r2SCAN+U, scaled to measurement gives CdSO4 in Cmcm a r²SCAN+U emission energy E_em of Mn²⁺ of 2.41 eV. r2SCAN+U, scaled to measurement gives melilite-type Ca2MgSi2O7 a r²SCAN+U emission energy E_em of Mn²⁺ of 2.41 eV. r2SCAN+U, scaled to measurement predicts that CsCdPO4 in I-4 has a r²SCAN+U emission energy E_em of Mn²⁺ of 2.49 eV. r2SCAN+U, scaled to measurement gives double perovskite Ca3TeO6 a r²SCAN+U emission energy E_em of Mn²⁺ of 2.12 eV. r2SCAN+U, scaled to measurement predicts that BaZnBr4 in Pnna has a r²SCAN+U emission energy E_em of Mn²⁺ of 2.34 eV. r2SCAN+U, scaled to measurement gives SrCaZnF6 in Cmcm a r²SCAN+U emission energy E_em of Mn²⁺ of 2.09 eV. r2SCAN+U, scaled to measurement predicts that CdP2O6 in I-4 has a r²SCAN+U emission energy E_em of Mn²⁺ of 2.54 eV. r2SCAN+U, scaled to measurement predicts that LiZn2GaO4 in Pc has a r²SCAN+U emission energy E_em of Mn²⁺ of 2.43 eV. r2SCAN+U, scaled to measurement predicts that TlMgCl3 in Pnma has a r²SCAN+U emission energy E_em of Mn²⁺ of 1.94 eV. r2SCAN+U, scaled to measurement gives Cs2ZnTi2O6 in C222_1 a r²SCAN+U emission energy E_em of Mn²⁺ of 2.21 eV. r2SCAN+U, scaled to measurement predicts that defect chalcopyrite CdAl2S4 in I-4 (ion: Mn2+) has a r²SCAN+U emission energy E_em of Mn²⁺ of 2.13 eV. r2SCAN+U, scaled to measurement predicts that MgZrF6 in Fm-3m has a r²SCAN+U emission energy E_em of Mn²⁺ of 2.07 eV.